Simulation summary

1. Ca2PtIrO6 (#12), gap: HSE06: Meep, on r²SCAN with the gap of HSE06 two-pitch best-focus delta of the mask 12.3 nm, dense L/S contrast of the mask 100 %
2. CuAlTe2 (I-42d): Boltzmann equation in r²SCAN+rVV10 r2SCAN BTE coherent share of κ_lat at 300 K 0.99 %, highest-to-lowest directional ratio of lattice thermal conductivity κl at 300 K obtained by solving the BTE with r2SCAN force constants 1.04, r2SCAN BTE phonon thermal conductivity κph in the direction of poorest heat conduction at 300 K 10.71 W/(m K), mean ratio of phonon line width to phonon frequency at 300 K (DFT-BTE, r2SCAN) 0.92 %, isotropically averaged lattice contribution to the thermal conductivity at 300 K (vdW-corrected r2SCAN) 11.0 W/(m K) [lab value: thermal conductivity 0.032 W/(cm K) (chalcopyrite)]